compound, space group, case, theory, remark, result
Ga6HfNi6, C2/m, "Zn on the Ga site (site 3 of 3), 1/12 substitution", DFT-HSE06, -, electronic density of states near the Fermi level (within about 0.4 eV) 0.388 states/eV per atom
NiSbYb, F-43m, "Cu on the Ni site, 1/8 substitution", DFT-r2SCAN, 4f moments left out, electronic density of states near the Fermi level (within about 0.4 eV) 0.853 states/eV per atom; net spin magnetisation per cell 0.002 Bohr magnetons; maximum spin magnetic moment on a single atom 0.000 Bohr magnetons
AlCNbZr, P63mc, "Ta on the Nb site, 1/8 substitution", HSE12s, -, electronic density of states near the Fermi level (within about 0.4 eV) 0.276 states/eV per atom
nickel(II) aluminate, I41/amd, -, rev-vdW-DF2, -, electronic density of states near the Fermi level (within about 0.4 eV) 0.433 states/eV per atom; DOS spin polarization near E_F -99.92 %; maximum spin magnetic moment on a single atom 1.558 Bohr magnetons
NbS6Sn2, -, "neutral S-on-Sn antisite defect in a sheet, 27 atoms/cell", vdW-DF3-opt1, -, electronic density of states near the Fermi level (within about 0.4 eV) 0.289 states/eV per atom
Al3Ir2NiTi3, P-62m, -, DFT-PBEsol, -, electronic density of states near the Fermi level (within about 0.4 eV) 0.497 states/eV per atom
A15 SnV3, -, "Cr on the Sn site, 1/8 substitution", DFT-HSE06, -, electronic density of states near the Fermi level (within about 0.4 eV) 0.828 states/eV per atom
S4Sc4Se, P-1, -, DFT-r2SCAN, -, electronic density of states near the Fermi level (within about 0.4 eV) 0.427 states/eV per atom
B4InSb5, Cm, -, DFT-HSE06, -, electronic density of states near the Fermi level (within about 0.4 eV) 0.089 states/eV per atom
CdGe2Na6, C2/m, "neutral Na-on-Cd antisite defect, 36 atoms/cell", DFT-r2SCAN, doubtful, electronic density of states near the Fermi level (within about 0.4 eV) 0.262 states/eV per atom
Ga3PdSr3, P-1, "neutral Sr vacancy (next to 5 Ga and 3 Pd), 28 atoms/cell", DFT-PBEsol, -, electronic density of states near the Fermi level (within about 0.4 eV) 0.701 states/eV per atom
MoRh2, Cmcm, -, DFT-r2SCAN, -, electronic density of states near the Fermi level (within about 0.4 eV) 0.756 states/eV per atom